formula & space group & method & remark & magnetic moment per atom [μ_B/atom] \\
\hline
K2CN2 & C2/m & r2SCAN & - & 0.00 \\
Ba$_2$MgTeO$_6$ & Fm$\bar{3}$m & HSE06 & - & 0.00 \\
LaNiPO & P4/nmm & r2SCAN & - & 0.00 \\
La$_3$VO$_6$ & Cmc2$_1$ & r²SCAN+U & the magnetic order is undecided & 0.20 \\
Hf$_2$AlSi$_2$ & Immm & r2SCAN & - & 0.00 \\
HfO$_2$ & P2$_1$/c & r²SCANh & - & 0.00 \\
KTa$_2$Co$_2$BiSb$_2$ & P3m1 & r2SCAN & - & 0.00 \\
TiTeSe$_2$O$_8$ & C2/c & r²SCAN+rVV10 & - & 0.00 \\
antifluorite Li$_2$S & Fm$\bar{3}$m & r2SCAN & - & 0.00 \\
CuBeCoO$_3$ & R3m & r²SCAN+U & - & 0.00 \\
CaMg & Pm-3m & PBEsol & - & 0.00 \\
KMoS & P6$_3$/m & r2SCAN & the magnetic order is undecided & 0.03 \\